Simulation summary

- ZrCoNi6 in P4/mmm: AM05 DOS near EF (about ±0.2 eV) 1.294 states/eV per atom, near-EF spin polarization -71.09 %, highest spin moment of any atom 1.897 μB